The ligand transfer F* + GaCl3 → Cl* + GaFCl2, which hands Cl to a top In atom (originally bonded to 3 O and 3 F) on fluorine-terminated bixbyite-type In<sub>2</sub>O<sub>3</sub>(111) with a F surface density of 3.4 nm⁻² (surface unit cell of 1.78 nm²) was studied in r2SCAN+rVV10 (remark: not checked against measurements), where its most strongly bound state energy found, relative to the isolated reactants equals -2.55 eV and its reaction energy from the most strongly bound state found to the separated products equals 2.51 eV. Ti migration by the vacancy mechanism in TaN (P-62m) (on Ta's site, paired with a vacancy of Ta) was studied in HSE06 on r2SCAN geometries (remark: not checked against measurements; a hybrid on so coarse a k-mesh is unreliable in a metal; activation energies built on it missed their lab check), where its in-plane migration barrier, (001) plane equals 4.01 eV. cleavage of the Cr(CO)<sub>4</sub>–C<sub>2</sub>H<sub>4</sub> bond in gas-phase Cr(C<sub>2</sub>H<sub>4</sub>)(CO)<sub>4</sub> was studied in PBE0-D3(BJ)//ωB97X-D3(BJ) (remark: not checked against measurements), where its bond cleavage energy at 0 K equals 1.48 eV. Within r²SCAN, the (S<sub>C</sub>–V<sub>C</sub>) defect complex in diamond (C) (ground-state structure at each charge state q) is found to have a transition level ε(-2/-1) measured from the VBM of 4.02 eV, a pressure coefficient of the (-1/-2) transition level relative to the valence band maximum of 10 meV/GPa and a d[E<sub>C</sub> − ε(-1/-2)]/dP of -5 meV/GPa. Within r2SCAN+rVV10//rev-vdW-DF2, the reaction Ti(N(CH3)2)2(NH)Cl* → Ti(N(CH3)2)2(HCl)N* on N/Ti-terminated TiN(100) (remark: this method puts whole depositions too far uphill) is found to have a reaction energy for separately adsorbed reactants and products of 2.86 eV. Within r2SCAN+rVV10, the reaction Si-CH3 + HBr → Si-Br + CH4 of one molecule with one Si-CH3 bond in non-crystalline SiC hydrogenated to 42 at.% H (cell formula Si<sub>40</sub>C<sub>44</sub>H<sub>60</sub>) (at one 1.89 Å bond picked as typical, with the attacked Si bonded to 3 C and 1 Si, and the leaving C to 3 H and 1 Si at angles of 107°, 107° and 119° to the bond, before the molecule comes) (remark: the glass is a bond-switching model) is found to have a net atomic charge on the attacked Si (Bader) of 2.02 e and a net Bader charge on the departing C of -0.74 e. O on As's site at the antiphase boundary on (110) in GaAs (F-43m) (after sliding sideways from the ideal structure, charge +1) was studied in PBEsol on rescaled r2SCAN geometries (VASP) (remark: not checked against measurements; the reference site may not be converged; the charge may not stay on the guest), where its E<sub>seg</sub> at the site nearest the fault plane, negative for binding equals -0.155 eV and its E<sub>seg</sub> at the most stable site near the fault, negative for binding equals -0.225 eV. Sr<sub>Ga</sub> in cubic ordered Ga<sub>0.875</sub>Al<sub>0.125</sub>As (F-43m) (ordered alloy, 24g site, 4 As neighbours at a mean 2.46 Å) was studied in r2SCAN with HSE06 band edges (remark: this method missed its lab check), where its highest stable defect charge state equals 0.00 e and its lowest thermodynamically stable charge state equals -1 e. Within r²SCAN, an O atom (neighbours Ga at 1.89 Å (which has 4 O), Zn at 1.97 Å (4 O), Zn at 2.01 Å (4 O), In at 2.25 Å (6 O); 3.89 Å from the defect) at an O vacancy (charge +2; the missing O was bonded to 1 In, 1 Ga and 1 Zn; nearest metals Zn at 2.7 Å, Zn at 2.7 Å, Ga at 2.8 Å, In at 3.1 Å and Ga at 3.6 Å) in amorphous phase of In-Ga-Zn-O with 2:1:2 cation stoichiometry (remark: not checked against measurements; a learned potential made the glass; includes a lasting rearrangement of the glass; without the cell's charged background, about 0.2 eV higher per unit of positive charge; with the core hole its sign may differ) is found to have an O 1s XPS binding energy shift (initial-state approximation) referenced to the mean of all O sites in the defect-free film of 0.69 eV and an O 1s binding energy shift in the initial-state approximation, relative to the same atom without the defect of 1.14 eV. An ordered monolayer of the phosphonic acid C12H27O3P (R-PO(OH)2 → RPO3H* + ½ H2, R = dodecyl) on clean Ni(111) was studied in optB88-vdW on rev-vdW-DF2 geometries (remark: not checked against measurements; a small difference, which magnifies errors), where its reaction energy per additional molecule as coverage goes from 3.21 to 3.85 nm⁻² (negative if favourable) equals -2.6 eV and its reaction energy per additional molecule as coverage goes from 3.85 to 4.81 nm⁻² (negative if favourable) equals -3.3 eV. Within r2SCAN+rVV10, the reaction Si-N + H2 → Si-H + H-N of one molecule with one Si-N bond in Si<sub>46</sub>N<sub>32</sub>C<sub>26</sub>H<sub>28</sub> model of a-SiCN:H at 21 at% H (attack on Si bonded to 3 N and 1 C, at one 1.87 Å bond chosen for a low-energy TS, the leaving N linking 3 Si with angles of 108° and 133° to that bond) (remark: this method missed its lab check on reaction energies; the glass is a bond-switching model; this glass's gap and easiest reactions may be those of defects) is found to have a reaction free energy ΔG (T = 25 °C, p = 1 bar for each gas) of -0.09 eV, a reaction free energy ΔG (T = 400 °C, p = 1 bar for each gas) of 0.43 eV and a reaction free energy ΔG (T = 900 °C, p = 1 bar for each gas) of 1.15 eV. The reaction Si-Si + H2 → Si-H + H-Si of one molecule with one Si-Si bond in SiN:H (Si-rich, amorphous, H content 13 at.%, model Si<sub>52</sub>N<sub>56</sub>H<sub>16</sub>) (attack on one representative Si center with 1 H, 2 N and 1 Si neighbors, breaking its 2.37 Å bond to Si with 2 N and 2 Si neighbors at 105°, 115° and 124° to that bond) was studied in PBE0-D3(BJ) on r2SCAN+rVV10 geometries (remark: the glass is a bond-switching model), where its theoretical zone-centre energy gap of the cell prior to the molecule's arrival equals 3.99 eV, its theoretical E<sub>g</sub>(Γ) of the cell in the reactant complex equals 3.79 eV and its theoretical cell bandgap at the Γ point after the reaction equals 4.03 eV. Within GGA-PBEsol, the band of the Ga-O stretch of OH bonded to Ga (one mode per cell) at the reacting site after the step O-AlCl2* + H2O → O-AlCl(OH)* + HCl (earlier: AlCl3 monomer binds at O-H and loses Cl as HCl) on amorphous InGaZnO<sub>4</sub> slab bearing 6.9 OH per square nanometer of surface (1.2 nm² supercell) (remark: such values missed their lab check in r2SCAN+rVV10; one small patch, and a learned potential made the glass; the product may have lower forms) is found to have a vibrational frequency in the harmonic approximation of 583 cm^-1. An O atom (bonded to 3 Ga; 2.76 Å from the defect) at an O vacancy holding one H (charge +1; as H on metal; the missing O was bonded to 4 Ga; nearest metals Ga at 1.9 Å, Ga at 2.1 Å, Ga at 2.5 Å, Ga at 2.7 Å and Ga at 3.0 Å) in a-In-Ga-O (cation ratio In:Ga = 1:5) was studied in r²SCAN (remark: not checked against measurements; a learned potential made the glass; the structure isn't a minimum in HSE06; includes a lasting rearrangement of the glass; without the cell's charged background, about 0.2 eV higher per unit of positive charge; with the core hole its sign may differ), where its O 1s XPS binding energy shift (initial-state approximation) referenced to the mean of all O sites in the defect-free film equals 0.57 eV and its O 1s binding energy shift in the initial-state approximation, relative to the same atom without the defect equals 0.04 eV. Within r2SCAN ΔSCF on r2SCAN+rVV10 geometries, a C atom (in a molecule with no bond to the surface; bonded to H, 2 C and Ru; one of 5 alike) of intact adsorbed (2,4-dimethylpentadienyl)(ethylcyclopentadienyl)ruthenium on amorphous Al<sub>2</sub>O<sub>3</sub> bearing 7.2 OH groups per square nanometer (adsorbate coverage of 0.90 per nm²) (remark: not checked against measurements; one small patch, and a learned potential made the glass; the surface is metastable, as it has a lower form) is found to have a core-level C 1s binding-energy shift (relative to C bonded to H, 2 C and Ru in gaseous Ru(EtCp)(dmpd), a mean over 5 such atoms) of -0.22 eV, an initial-state part of the C 1s shift (relative to C bonded to H, 2 C and Ru in gaseous Ru(EtCp)(dmpd), a mean over 5 such atoms) of 0.42 eV and a final-state (screening) part of the C 1s shift (relative to C bonded to H, 2 C and Ru in gaseous Ru(EtCp)(dmpd), a mean over 5 such atoms) of -0.64 eV. Within r2SCAN+rVV10, Ba/Mo co-substituted Pca2₁ HfO<sub>2</sub> (Ba on 3.12% of cation sites, Mo on 3.12% of cation sites) (0 GPa, Hf<sub>30</sub>BaMoO<sub>64</sub> quasirandom supercell, single configuration) (remark: not checked against measurements) is found to have an a lattice parameter of 5.256 angstrom, a b of 5.044 angstrom and a lattice constant c of 5.072 angstrom.